Calculated properties

| Crystal | Case | Functional | Remark | Initial-state O 1s core-level binding energy shift relative to the O average in the defect-free film [eV] | Initial-state ΔBE(O 1s) vs. the same atom without the defect [eV] |
|---|---|---|---|---|---|
| InGaZnO₄ in the amorphous state | O atom (bonded to 1 In and 3 Zn; 2.77 Å from the defect) at an O vacancy holding two H (charge 0; as one H on metal and a hydroxyl; the missing O was bonded to 3 In; nearest metals In at 2.0 Å, In at 2.1 Å, In at 2.3 Å, Zn at 3.0 Å and Zn at 3.2 Å) | r2SCAN meta-GGA | not checked against measurements; a learned potential made the glass; it may ionize in a larger cell; includes a lasting rearrangement of the glass; with the core hole its sign may differ | 0.04 | -0.16 |